DFT results

Crystal	Symmetry	Case	Method	Ionization energy [eV]
Mg3Zn2HgO6	C2	(100) surface, 4.9 Å film	PBE0+D4	7.2